Relaxed structures from a DFT study of interstitial Mn at the Frank partial of interstitial type in Si (Fd-3m)

They can include metastable forms and reference structures, such as a clean host or a free molecule. Learned potentials proposed many of the starting structures, and made any amorphous part.

The defect in the dipole's cell (MnSi624, charge +2, net moment 5 μB), relaxed in r2SCAN:
625
Lattice="20.0514 -20.3168 -0.0005 20.2121 20.3168 -0.0013 0 0 15.3992" pbc="T T T"
Si 25.357 -12.395 0.02
Si 18.648 -9.758 0.018
Si 14.119 -9.159 0.003
Si 20.897 -9.012 0.039
Si 14.133 -6.768 0.042
Si 18.796 9.021 0.038
Si 25.579 9.194 0.002
Si 21.043 9.772 0.017
Si 14.337 12.397 0.02
Si 25.371 -10.052 0.058
Si 27.656 -9.527 0.102
Si 27.653 -7.145 0.119
Si 20.918 -6.662 0.079
Si 29.918 -6.569 0.128
Si 23.2 -5.98 0.099
Si 16.367 -5.898 0.067
Si 23.235 -3.604 0.143
Si 16.377 -3.519 0.117
Si 11.798 -2.81 0.12
Si 18.656 -2.741 0.129
Si 21.027 2.753 0.125
Si 27.926 2.877 0.142
Si 23.307 3.535 0.13
Si 16.447 3.605 0.139
Si 23.321 5.918 0.063
Si 16.491 5.98 0.099
Si 9.775 6.56 0.131
Si 18.769 6.671 0.078
Si 25.551 6.799 0.056
Si 12.039 7.141 0.118
Si 12.037 9.522 0.102
Si 14.321 10.054 0.058
Si 29.944 -4.171 0.173
Si 25.529 -2.914 0.161
Si 18.697 -0.369 0.191
Si 20.972 0.383 0.207
Si 14.161 2.894 0.166
Si 9.756 4.163 0.176
Si 25.511 -0.496 0.306
Si 14.171 0.474 0.279
Si 11.911 -0.294 0.425
Si 27.848 0.247 0.517
Si 8.299 -1.337 1.472
Si 31.39 1.364 1.488
Si 6.011 -1.135 1.597
Si 33.68 1.147 1.604
Si 35.847 -1.947 1.739
Si 33.737 -1.115 1.658
Si 5.952 1.126 1.655
Si 3.841 1.956 1.739
Si 37.811 1.981 1.733
Si 22.088 18.349 1.731
Si 19.94 19.158 1.75
Si 19.746 -19.148 1.751
Si 17.562 -15.995 1.836
Si 6.385 -4.764 1.839
Si 8.503 -3.632 1.839
Si 31.19 3.661 1.841
Si 33.311 4.79 1.837
Si 22.13 16.008 1.834
Si 24.117 -16.062 1.869
Si 19.757 -15.203 1.854
Si 26.441 -13.253 1.944
Si 13.083 -13.201 1.868
Si 19.754 -12.872 1.897
Si 15.267 -12.228 1.888
Si 21.988 -12.146 1.919
Si 15.273 -9.871 1.925
Si 10.811 -9.568 1.891
Si 17.501 -9.018 1.946
Si 10.855 -7.19 1.887
Si 33.334 -4.737 1.899
Si 35.627 -4.247 1.869
Si 6.361 4.739 1.897
Si 28.843 7.222 1.889
Si 22.193 9.033 1.943
Si 28.888 9.601 1.89
Si 24.419 9.893 1.925
Si 17.705 12.153 1.918
Si 24.431 12.25 1.885
Si 19.939 12.883 1.896
Si 26.613 13.227 1.865
Si 13.253 13.254 1.944
Si 19.937 15.214 1.853
Si 28.739 -10.443 2.03
Si 22.008 -9.811 1.961
Si 24.284 -9.188 1.985
Si 31.003 -7.497 2.04
Si 24.304 -6.825 2.022
Si 17.516 -6.656 1.988
Si 26.585 -6.212 2.046
Si 12.977 -6.029 1.97
Si 19.779 -5.884 2.007
Si 12.964 -3.593 2.035
Si 19.807 -3.521 2.049
Si 15.225 -2.736 2.05
Si 19.878 3.532 2.05
Si 26.719 3.618 2.049
Si 19.911 5.895 2.006
Si 26.724 6.059 1.972
Si 13.106 6.206 2.046
Si 22.172 6.67 1.988
Si 15.385 6.826 2.021
Si 8.693 7.494 2.041
Si 15.408 9.189 1.985
Si 17.683 9.818 1.96
Si 10.954 10.44 2.03
Si 26.62 -3.805 2.088
Si 28.903 -3.187 2.137
Si 22.096 -2.793 2.07
Si 22.121 -0.418 2.127
Si 17.564 0.423 2.125
Si 17.59 2.798 2.066
Si 24.466 2.752 2.054
Si 10.79 3.156 2.135
Si 13.068 3.8 2.082
Si 15.299 -0.341 2.176
Si 24.384 0.362 2.188
Si 10.875 0.719 2.424
Si 28.848 -0.765 2.509
Si 8.824 -0.067 3.334
Si 30.89 0.082 3.353
Si 5.034 -1.926 3.544
Si 32.55 -1.594 3.584
Si 2.879 -1.159 3.647
Si 36.81 1.169 3.648
Si 7.151 1.596 3.575
Si 34.655 1.943 3.55
Si 20.756 -18.342 3.681
Si 36.844 -1.143 3.664
Si 2.843 1.154 3.664
Si 18.93 18.353 3.679
Si 20.831 -16.001 3.775
Si 23.048 -15.263 3.797
Si 16.468 -15.226 3.766
Si 23.077 -12.95 3.841
Si 16.431 -12.905 3.808
Si 18.644 -12.099 3.826
Si 11.956 -10.227 3.817
Si 9.707 -6.537 3.802
Si 5.181 -4.215 3.755
Si 9.726 -4.147 3.787
Si 32.252 -3.878 3.82
Si 7.443 3.881 3.819
Si 29.968 4.177 3.788
Si 34.511 4.232 3.754
Si 29.991 6.567 3.803
Si 32.125 7.726 3.795
Si 27.739 10.255 3.815
Si 21.051 12.111 3.824
Si 27.784 12.619 3.794
Si 23.262 12.921 3.806
Si 16.615 12.957 3.84
Si 23.226 15.243 3.764
Si 16.646 15.27 3.797
Si 18.861 16.011 3.774
Si 25.357 -12.395 3.87
Si 25.371 -10.052 3.908
Si 18.647 -9.758 3.868
Si 14.117 -9.162 3.853
Si 20.896 -9.012 3.888
Si 14.132 -6.77 3.892
Si 20.919 -6.661 3.928
Si 23.198 -5.976 3.949
Si 16.367 -5.899 3.916
Si 23.326 5.916 3.915
Si 16.492 5.98 3.948
Si 18.769 6.67 3.928
Si 25.559 6.792 3.892
Si 18.796 9.021 3.887
Si 25.58 9.185 3.85
Si 21.044 9.771 3.866
Si 14.321 10.054 3.908
Si 14.338 12.397 3.87
Si 27.656 -9.525 3.951
Si 27.654 -7.143 3.969
Si 29.919 -6.569 3.981
Si 29.943 -4.173 4.033
Si 23.239 -3.601 3.99
Si 16.378 -3.519 3.967
Si 25.524 -2.892 4.017
Si 11.797 -2.81 3.969
Si 18.656 -2.739 3.978
Si 18.706 -0.368 4.04
Si 20.981 0.379 4.042
Si 21.031 2.75 3.976
Si 27.905 2.831 3.973
Si 14.162 2.894 4.016
Si 23.307 3.536 3.971
Si 16.448 3.605 3.988
Si 9.756 4.163 4.026
Si 9.775 6.56 3.981
Si 12.039 7.141 3.968
Si 12.038 9.522 3.951
Si 25.518 -0.472 4.133
Si 14.171 0.474 4.128
Si 11.911 -0.295 4.275
Si 27.769 0.314 4.293
Si 8.299 -1.337 5.321
Si 31.398 1.36 5.335
Si 6.011 -1.135 5.447
Si 33.744 -1.115 5.513
Si 5.95 1.126 5.505
Si 33.684 1.147 5.454
Si 19.746 -19.148 5.602
Si 35.852 -1.949 5.592
Si 3.84 1.956 5.59
Si 37.811 1.981 5.585
Si 22.087 18.349 5.582
Si 19.939 19.158 5.601
Si 24.117 -16.062 5.719
Si 17.561 -15.995 5.685
Si 19.756 -15.203 5.704
Si 13.083 -13.203 5.716
Si 19.754 -12.872 5.747
Si 15.266 -12.228 5.737
Si 10.809 -9.569 5.74
Si 10.855 -7.191 5.736
Si 6.385 -4.765 5.689
Si 33.335 -4.737 5.747
Si 35.629 -4.248 5.719
Si 8.503 -3.632 5.689
Si 31.195 3.657 5.686
Si 6.361 4.739 5.747
Si 33.312 4.789 5.688
Si 28.839 7.22 5.735
Si 28.887 9.599 5.738
Si 24.431 12.249 5.734
Si 19.939 12.882 5.746
Si 26.613 13.227 5.714
Si 19.937 15.214 5.703
Si 22.131 16.007 5.684
Si 26.441 -13.253 5.794
Si 21.988 -12.146 5.769
Si 15.272 -9.871 5.774
Si 22.008 -9.811 5.81
Si 24.284 -9.186 5.834
Si 17.501 -9.018 5.796
Si 17.516 -6.657 5.837
Si 12.977 -6.029 5.82
Si 26.72 6.054 5.817
Si 22.173 6.673 5.835
Si 22.193 9.034 5.794
Si 15.409 9.189 5.834
Si 17.683 9.818 5.81
Si 24.42 9.892 5.771
Si 17.706 12.153 5.768
Si 13.253 13.254 5.794
Si 28.739 -10.443 5.879
Si 31.003 -7.501 5.889
Si 24.305 -6.823 5.87
Si 26.585 -6.208 5.895
Si 19.778 -5.884 5.856
Si 26.622 -3.8 5.929
Si 12.965 -3.593 5.884
Si 19.808 -3.521 5.898
Si 22.095 -2.79 5.916
Si 15.225 -2.736 5.899
Si 24.467 2.749 5.896
Si 17.591 2.798 5.915
Si 19.877 3.532 5.896
Si 26.723 3.616 5.88
Si 13.069 3.8 5.931
Si 19.912 5.895 5.855
Si 13.106 6.206 5.896
Si 15.385 6.826 5.87
Si 8.693 7.494 5.89
Si 10.955 10.438 5.88
Si 28.899 -3.157 5.982
Si 22.12 -0.415 5.972
Si 15.301 -0.341 6.025
Si 17.567 0.423 5.972
Si 24.382 0.354 6.023
Si 10.79 3.156 5.985
Si 28.821 -0.716 6.276
Si 10.875 0.719 6.274
Si 8.824 -0.068 7.184
Si 30.868 0.076 7.188
Si 5.034 -1.926 7.394
Si 32.539 -1.591 7.429
Si 7.151 1.596 7.425
Si 34.655 1.942 7.401
Si 20.755 -18.343 7.532
Si 2.878 -1.159 7.498
Si 36.845 -1.144 7.517
Si 2.842 1.154 7.515
Si 36.809 1.169 7.501
Si 18.931 18.352 7.531
Si 20.83 -16.001 7.624
Si 23.047 -15.263 7.646
Si 16.47 -15.225 7.616
Si 5.181 -4.215 7.605
Si 9.726 -4.147 7.636
Si 29.969 4.177 7.63
Si 34.514 4.232 7.602
Si 29.991 6.567 7.647
Si 32.125 7.726 7.643
Si 27.784 12.62 7.643
Si 23.226 15.242 7.615
Si 16.646 15.27 7.646
Si 18.861 16.01 7.624
Si 23.077 -12.95 7.691
Si 16.432 -12.904 7.657
Si 25.357 -12.395 7.719
Si 18.645 -12.098 7.675
Si 11.956 -10.227 7.665
Si 18.648 -9.758 7.717
Si 14.117 -9.161 7.702
Si 20.896 -9.012 7.738
Si 14.132 -6.77 7.741
Si 9.707 -6.536 7.651
Si 32.252 -3.877 7.667
Si 7.443 3.881 7.669
Si 25.557 6.796 7.733
Si 18.796 9.021 7.737
Si 25.579 9.188 7.698
Si 21.044 9.771 7.716
Si 27.739 10.256 7.662
Si 21.051 12.111 7.675
Si 14.338 12.396 7.719
Si 23.262 12.92 7.656
Si 16.616 12.956 7.69
Si 25.371 -10.052 7.757
Si 27.656 -9.525 7.801
Si 27.653 -7.143 7.815
Si 20.919 -6.661 7.777
Si 29.918 -6.568 7.827
Si 23.198 -5.976 7.797
Si 16.367 -5.898 7.766
Si 23.239 -3.6 7.835
Si 16.378 -3.519 7.816
Si 11.798 -2.81 7.819
Si 18.656 -2.739 7.825
Si 21.031 2.751 7.824
Si 27.902 2.834 7.809
Si 23.306 3.537 7.807
Si 16.448 3.605 7.838
Si 23.325 5.917 7.762
Si 16.492 5.98 7.798
Si 9.775 6.559 7.83
Si 18.77 6.67 7.776
Si 12.039 7.14 7.818
Si 12.038 9.521 7.801
Si 14.321 10.053 7.757
Si 29.942 -4.172 7.863
Si 25.525 -2.892 7.86
Si 18.704 -0.368 7.889
Si 20.979 0.379 7.886
Si 14.162 2.894 7.866
Si 9.756 4.163 7.875
Si 25.517 -0.471 7.97
Si 14.172 0.474 7.977
Si 11.911 -0.295 8.124
Si 27.768 0.317 8.104
Si 8.299 -1.337 9.171
Si 31.387 1.358 9.171
Si 6.011 -1.135 9.296
Si 33.677 1.146 9.303
Si 35.845 -1.948 9.442
Si 33.736 -1.115 9.359
Si 5.952 1.126 9.355
Si 3.841 1.956 9.439
Si 37.808 1.981 9.437
Si 22.087 18.348 9.433
Si 19.744 -19.148 9.454
Si 17.562 -15.995 9.535
Si 6.385 -4.764 9.539
Si 8.503 -3.632 9.538
Si 31.197 3.657 9.525
Si 33.314 4.79 9.536
Si 22.131 16.007 9.534
Si 19.94 19.158 9.452
Si 24.117 -16.062 9.569
Si 19.757 -15.203 9.554
Si 26.441 -13.253 9.643
Si 13.084 -13.201 9.563
Si 19.753 -12.872 9.597
Si 15.267 -12.227 9.586
Si 21.988 -12.146 9.618
Si 15.273 -9.871 9.624
Si 10.81 -9.567 9.589
Si 17.502 -9.017 9.645
Si 10.855 -7.189 9.585
Si 33.334 -4.738 9.594
Si 35.628 -4.248 9.568
Si 6.361 4.739 9.597
Si 28.842 7.224 9.579
Si 22.193 9.033 9.645
Si 28.888 9.602 9.586
Si 24.419 9.893 9.619
Si 17.706 12.153 9.618
Si 24.431 12.25 9.585
Si 19.939 12.883 9.596
Si 26.613 13.227 9.563
Si 13.253 13.254 9.643
Si 19.937 15.214 9.553
Si 28.739 -10.444 9.728
Si 22.008 -9.811 9.659
Si 24.284 -9.187 9.684
Si 31.003 -7.499 9.737
Si 24.304 -6.824 9.717
Si 17.516 -6.656 9.686
Si 26.585 -6.212 9.744
Si 12.977 -6.029 9.669
Si 19.779 -5.884 9.705
Si 12.964 -3.593 9.734
Si 19.807 -3.521 9.746
Si 15.225 -2.736 9.748
Si 24.467 2.754 9.733
Si 19.878 3.532 9.743
Si 26.717 3.629 9.709
Si 19.911 5.895 9.705
Si 26.721 6.064 9.659
Si 13.106 6.206 9.746
Si 22.172 6.671 9.682
Si 15.385 6.826 9.72
Si 8.693 7.494 9.74
Si 15.409 9.189 9.684
Si 17.683 9.818 9.659
Si 10.954 10.439 9.729
Si 26.619 -3.804 9.771
Si 28.902 -3.183 9.824
Si 22.096 -2.792 9.76
Si 22.117 -0.417 9.816
Si 17.564 0.423 9.819
Si 17.59 2.799 9.766
Si 10.79 3.156 9.835
Si 13.068 3.8 9.781
Si 15.298 -0.341 9.875
Si 24.38 0.362 9.857
Si 28.856 -0.737 10.054
Si 10.876 0.719 10.123
Si 8.825 -0.068 11.034
Si 30.871 0.083 11.036
Si 5.036 -1.926 11.244
Si 32.535 -1.593 11.278
Si 2.881 -1.159 11.347
Si 7.152 1.596 11.274
Si 34.645 1.942 11.252
Si 20.757 -18.342 11.381
Si 36.84 -1.144 11.367
Si 2.844 1.154 11.364
Si 36.802 1.168 11.352
Si 18.927 18.353 11.381
Si 20.831 -16.001 11.474
Si 23.048 -15.263 11.496
Si 16.471 -15.226 11.466
Si 16.431 -12.904 11.507
Si 23.077 -12.95 11.54
Si 18.645 -12.098 11.525
Si 11.958 -10.221 11.515
Si 9.707 -6.535 11.501
Si 5.182 -4.215 11.455
Si 9.726 -4.146 11.486
Si 32.254 -3.88 11.517
Si 7.444 3.881 11.518
Si 29.993 4.196 11.476
Si 34.514 4.232 11.451
Si 29.997 6.582 11.493
Si 32.132 7.733 11.492
Si 25.579 9.195 11.55
Si 27.741 10.257 11.511
Si 21.05 12.112 11.524
Si 27.785 12.622 11.493
Si 23.262 12.921 11.506
Si 16.615 12.957 11.54
Si 23.226 15.243 11.465
Si 16.645 15.27 11.496
Si 18.86 16.011 11.474
Si 25.357 -12.395 11.569
Si 25.371 -10.052 11.606
Si 18.648 -9.758 11.567
Si 14.119 -9.159 11.552
Si 20.897 -9.012 11.587
Si 14.132 -6.768 11.591
Si 20.918 -6.661 11.626
Si 23.2 -5.979 11.646
Si 16.367 -5.898 11.615
Si 27.922 2.869 11.626
Si 23.308 3.535 11.643
Si 23.322 5.919 11.615
Si 16.491 5.98 11.648
Si 18.769 6.671 11.626
Si 25.551 6.8 11.572
Si 18.796 9.021 11.587
Si 21.043 9.772 11.566
Si 14.321 10.054 11.607
Si 14.337 12.397 11.569
Si 27.656 -9.527 11.65
Si 27.654 -7.145 11.664
Si 29.919 -6.571 11.678
Si 29.945 -4.174 11.716
Si 23.236 -3.602 11.681
Si 16.377 -3.519 11.666
Si 25.529 -2.91 11.712
Si 11.798 -2.81 11.669
Si 18.656 -2.741 11.674
Si 18.696 -0.37 11.739
Si 20.971 0.382 11.723
Si 21.027 2.753 11.676
Si 14.161 2.894 11.716
Si 16.447 3.605 11.687
Si 9.756 4.163 11.725
Si 9.775 6.559 11.68
Si 12.039 7.14 11.667
Si 12.037 9.522 11.651
Si 25.51 -0.488 11.794
Si 14.171 0.474 11.827
Si 27.826 0.309 11.875
Si 11.911 -0.294 11.974
Si 8.3 -1.337 13.021
Si 31.375 1.354 13.026
Si 6.012 -1.136 13.146
Si 33.727 -1.118 13.212
Si 5.952 1.126 13.205
Si 33.67 1.143 13.156
Si 19.746 -19.148 13.301
Si 35.84 -1.948 13.292
Si 3.842 1.956 13.289
Si 37.81 1.981 13.284
Si 22.088 18.349 13.281
Si 19.941 19.158 13.3
Si 24.117 -16.061 13.418
Si 17.562 -15.994 13.385
Si 19.757 -15.203 13.404
Si 13.084 -13.201 13.415
Si 19.754 -12.872 13.447
Si 15.268 -12.228 13.436
Si 10.814 -9.563 13.439
Si 10.856 -7.186 13.436
Si 6.386 -4.765 13.389
Si 33.334 -4.738 13.446
Si 35.627 -4.249 13.418
Si 8.503 -3.632 13.388
Si 31.203 3.655 13.376
Si 6.361 4.739 13.447
Si 33.319 4.79 13.387
Si 28.857 7.235 13.432
Si 28.888 9.613 13.438
Si 24.43 12.251 13.435
Si 19.939 12.883 13.446
Si 26.613 13.226 13.414
Si 19.937 15.214 13.403
Si 22.13 16.007 13.384
Si 26.441 -13.253 13.493
Si 21.989 -12.145 13.468
Si 15.273 -9.871 13.474
Si 22.009 -9.81 13.51
Si 24.285 -9.187 13.534
Si 17.502 -9.018 13.495
Si 17.514 -6.657 13.537
Si 12.978 -6.027 13.519
Si 26.713 6.126 13.518
Si 22.17 6.673 13.535
Si 22.192 9.035 13.494
Si 15.408 9.189 13.534
Si 17.682 9.819 13.509
Si 24.419 9.893 13.472
Si 17.705 12.154 13.468
Si 13.253 13.253 13.494
Si 28.739 -10.444 13.579
Si 31.003 -7.5 13.588
Si 24.305 -6.823 13.569
Si 26.587 -6.217 13.594
Si 19.778 -5.888 13.555
Si 26.624 -3.808 13.626
Si 12.965 -3.592 13.584
Si 19.8 -3.525 13.597
Si 22.095 -2.813 13.615
Si 15.225 -2.735 13.598
Si 17.589 2.799 13.615
Si 24.445 2.765 13.595
Si 19.876 3.533 13.596
Si 26.736 3.685 13.552
Si 13.068 3.8 13.631
Si 19.909 5.896 13.555
Si 13.105 6.207 13.596
Si 15.385 6.827 13.57
Si 8.693 7.494 13.59
Si 10.954 10.438 13.579
Si 28.904 -3.178 13.674
Si 22.053 -0.439 13.672
Si 15.298 -0.341 13.725
Si 24.323 0.312 13.705
Si 17.565 0.424 13.672
Si 10.79 3.156 13.684
Mn 26.706 1.131 13.898
Si 28.839 -0.733 13.975
Si 10.876 0.719 13.974
Si 8.825 -0.068 14.884
Si 30.865 0.088 14.907
Si 5.035 -1.926 15.093
Si 32.53 -1.594 15.133
Si 7.152 1.597 15.124
Si 34.65 1.943 15.099
Si 20.758 -18.342 15.23
Si 2.88 -1.159 15.197
Si 36.843 -1.144 15.213
Si 2.844 1.154 15.213
Si 36.806 1.169 15.198
Si 18.93 18.353 15.229
Si 20.831 -16.001 15.324
Si 23.048 -15.263 15.346
Si 16.471 -15.225 15.316
Si 5.181 -4.215 15.305
Si 9.726 -4.146 15.337
Si 29.994 4.194 15.321
Si 34.514 4.232 15.304
Si 32.133 7.733 15.344
Si 27.785 12.621 15.344
Si 23.226 15.243 15.314
Si 16.645 15.27 15.346
Si 18.861 16.011 15.323
Si 16.431 -12.904 15.358
Si 23.077 -12.95 15.39
Si 18.645 -12.098 15.375
Si 11.958 -10.221 15.366
Si 9.707 -6.536 15.352
Si 32.253 -3.881 15.369
Si 7.444 3.881 15.368
Si 29.996 6.582 15.352
Si 27.741 10.257 15.366
Si 21.05 12.112 15.374
Si 23.262 12.921 15.356
Si 16.615 12.957 15.39
